First-principles data

rhombohedral AlBN2 [R-3m] / r²SCAN / density: 2.93 g/cc / formation energy with respect to competing phases: 367 meV/atom / atomization energy per atom: 5.98 eV atom⁻¹
beta-MoGe2 [I4/mmm], no spin / r2SCAN+rVV10 / density: 8.95 g/cc / atomization energy per atom: 4.85 eV atom⁻¹ / DOS at the Fermi level: 0.113 per eV per atom [measured: MoGe2 (β, MoSi2 type, I4/mmm): density = 8.91 g/cm³ (X-ray)]